According to r2SCAN with half a core hole, an O atom (neighbours In at 2.11 Å (which has 6 O), In at 2.11 Å (5 O), In at 2.20 Å (6 O)) in In-Zn-O in the amorphous phase (In:Zn at. ratio 2:1) (pristine, quenched model 4, 1 eV broadening, energies calibrated against the measured ZnO peak) (remark: such values missed their lab check; a learned potential made the glass) has an onset of the O K-edge absorption (where the cross-section reaches 0.25 Mb) of 531.41 eV, a centroid of the O K-edge absorption (over 528 to 548 eV) of 538.15 eV, a peak energy of the O K-edge absorption (1st of 2 peaks) of 533.6 eV and a peak energy of the O K-edge absorption (2nd of 2 peaks) of 536.6 eV.